First-principles data

| crystal | space group | system | method | calculated widest gap near the Fermi level [eV] | calculated gap between filled and empty levels [eV] | measured |
|---|---|---|---|---|---|---|
| KInS2 (potassium indium sulfide) | R-3m, #166 | - | HSE06@PBE | 2.854 | 2.854 | - |
| β-Ge3N4 | P63/m | - | DFT (PBEsol) | 1.981 | 1.981 | - |
| silicon dioxide | I-4, #82 | neutral O vacancy (site 2 of 2), 36-atom supercell | DFT (PBEsol) | 5.276 | 5.276 | undoped SiO2 (phase not stated): band gap 9.0 eV (indirect) |
| PbMg2S3O12 | P63/m | - | SCAN | 4.474 | 4.474 | - |